Compound, Space group, Theory, Remark, Calculated Eg [eV]
KSmIn2I6, R3, r2SCAN+rVV10, 4f levels left out, 2.63